Computed values

When Ba2Pd6AuBi (R-3) is calculated with DFT (r2SCAN), the average Bader charge of Ba is 1.32 e, the average Bader charge of Pd is -0.39 e, the average Bader charge of Au is -0.53 e and the average Bader charge of Bi is 0.21 e.
When Y3NbFe8 (R3m) is calculated with DFT (r2SCAN), the average Bader charge of Y is 1.43 e, the average Bader charge of Nb is 0.60 e and the average Bader charge of Fe is -0.61 e.
We ran r2SCAN+U on Cs2PuBr6 (Fm-3m) and found that its average Bader charge of Cs is 0.88 e, its average Bader charge of Pu is 2.09 e and its average Bader charge of Br is -0.64 e.
When Ti8CN2 (C2/m) is calculated with DFT (r2SCAN), the average Bader charge of Ti is 0.81 e, the average Bader charge of C is -2.45 e and the average Bader charge of N is -2.00 e.
We ran DFT (r2SCAN) on Cs2BiPaO6 (Fm-3m) and found that its average Bader charge of Cs is 0.83 e, its average Bader charge of Bi is 2.51 e, its average Bader charge of Pa is 2.94 e and its average Bader charge of O is -1.19 e.
We ran r2SCAN+U on Ca3PuO6 (R-3) and found that its average Bader charge of Ca is 1.59 e, its average Bader charge of Pu is 2.64 e and its average Bader charge of O is -1.24 e.
We ran DFT (r2SCAN) on rubidium hexafluorohafnate(IV) (P-3m1) and found that its average Bader charge of Rb is 0.92 e, its average Bader charge of Hf is 2.88 e and its average Bader charge of F is -0.79 e.
We ran DFT (r2SCAN) on eta-Ti4Ni2N and found that its average Bader charge of Ti is 1.31 e, its average Bader charge of Ni is -1.69 e and its average Bader charge of N is -1.88 e.
When Ca3Br5Cl (Cmmm) is calculated with r2SCAN+rVV10, the average Bader charge of Ca is 1.58 e, the average Bader charge of Br is -0.79 e and the average Bader charge of Cl is -0.82 e.
When MgZrIn2 (I4/mmm) is calculated with DFT (r2SCAN), the average Bader charge of Mg is 1.30 e, the average Bader charge of Zr is 0.87 e and the average Bader charge of In is -1.08 e.
When RaSc2F8 (C2/m) is calculated with DFT (r2SCAN), the average Bader charge of Ra is 1.79 e, the average Bader charge of Sc is 2.28 e and the average Bader charge of F is -0.79 e.
When Nb4AgGaC2 (P-6m2) is calculated with DFT (r2SCAN), the average Bader charge of Nb is 1.29 e, the average Bader charge of Ag is -0.69 e, the average Bader charge of Ga is -0.69 e and the average Bader charge of C is -1.89 e.